According to harmonic transition-state theory on RPBE//rev-vdW-DF2, CH3CH2CH2(ads) → CH3CHCH2(ads) + H(ads) on the Cu(111) surface has a log10(k_f/s⁻¹) at 200 °C of 4.8, a log10(k_f/s⁻¹) at 300 °C of 6.2, a log10(k_f/s⁻¹) at 400 °C of 7.1 and a log10 of the reverse rate coefficient in s⁻¹ per surface site at 300 °C, for unit coverages of the reacting species of 6.8.

According to harmonic transition-state theory on RPBE//rev-vdW-DF2, the reaction CH2C(C)CH* → CH2CC* + CH* on Ru(0001) precovered with 3.9 O per nm² (1.02 nm² cell) has a log10(k_f/s⁻¹) at 200 °C of 6.9, a log10(k_f/s⁻¹) at 300 °C of 8.1, a log10(k_f/s⁻¹) at 400 °C of 9.0 and a log10 of the reverse rate coefficient in s⁻¹ per surface site at 300 °C, for unit coverages of the reacting species of 4.7.

At the harmonic transition-state theory on RPBE//rev-vdW-DF2 level, the reaction Rh(MeCp)(chd)* → Rh(cyclo[CH2CHCHCHCHCH])(MeCp)* + H* on Rh(211) (chd: 1,3-cyclohexadiene) (remark: DFT didn't follow the whole path) shows a log10(k_f/s⁻¹) at 200 °C of 12.7, a log10(k_f/s⁻¹) at 300 °C of 12.8, a log10(k_f/s⁻¹) at 400 °C of 12.8 and a log10 of the reactive sticking coefficient at 300 °C of -5.2.

At the harmonic transition-state theory on optB88-vdW//rev-vdW-DF2 level, the reaction Mo(CH2CHCH2)(CO)* → Mo(CO)* + CH2CHCH2* on Mo(110) (remark: the same calculation in rev-vdW-DF2 missed its lab check on barriers) shows a log10(k_f/s⁻¹) at 200 °C of 6.6, a log10(k_f/s⁻¹) at 300 °C of 7.7, a log10(k_f/s⁻¹) at 400 °C of 8.5 and a log10 of the reverse rate coefficient in s⁻¹ per surface site at 300 °C, for unit coverages of the reacting species of 10.1.

At the harmonic transition-state theory on r2SCAN+rVV10//rev-vdW-DF2 level, the reaction RuCp2* → Ru(Cp)* + (Cp)* on Ru/Si-terminated CsCl-type RuSi(110) (remark: the same calculation in rev-vdW-DF2 missed its lab check on barriers; the saddle is mainly another motion than the bond's breaking) shows a log10(k_f/s⁻¹) at 200 °C of -10.0, a log10(k_f/s⁻¹) at 300 °C of -6.0, a log10(k_f/s⁻¹) at 400 °C of -3.2, a log10 of the reverse rate coefficient in s⁻¹ per surface site at 300 °C, for unit coverages of the reacting species of -13.6 and a log10 of the reactive sticking coefficient at 300 °C of -16.0.

At the harmonic transition-state theory on r2SCAN+rVV10//rev-vdW-DF2 level, the reaction CH2CO* → CH2C* + O* on W(110) (remark: the same calculation in rev-vdW-DF2 missed its lab check on barriers) shows a log10(k_f/s⁻¹) at 200 °C of 9.9, a log10(k_f/s⁻¹) at 300 °C of 10.5, a log10(k_f/s⁻¹) at 400 °C of 11.0, a log10 of the reverse rate coefficient in s⁻¹ per surface site at 300 °C, for unit coverages of the reacting species of -6.5 and a log10 of the reactive sticking coefficient at 300 °C of 0.0.

At the harmonic transition-state theory on rev-vdW-DF2 level, the surface reaction Ir(cyclo[C(CH2)CHCHCHCH])_ads → Ir_ads + cyclo[C(CH2)CHCHCHCH]_ads on Ir(211) (remark: this method missed its lab check on barriers) shows a log10(k_f/s⁻¹) at 200 °C of 2.3, a log10(k_f/s⁻¹) at 300 °C of 4.2, a log10(k_f/s⁻¹) at 400 °C of 5.6 and a log10 of the reverse rate coefficient in s⁻¹ per surface site at 300 °C, for unit coverages of the reacting species of 7.9.

At the harmonic transition-state theory on r2SCAN+rVV10//rev-vdW-DF2 level, the reaction SiBr3N(CH3)2* → N(CH3)2* + SiBr3* on Si-terminated TiSi(210) (axes b < c < a) (remark: the same calculation in rev-vdW-DF2 missed its lab check on barriers) shows a log10(k_f/s⁻¹) at 200 °C of -2.3, a log10(k_f/s⁻¹) at 300 °C of 0.2, a log10(k_f/s⁻¹) at 400 °C of 2.0, a log10 of the reverse rate coefficient in s⁻¹ per surface site at 300 °C, for unit coverages of the reacting species of -8.7 and a log10 of the reactive sticking coefficient at 300 °C of -8.9.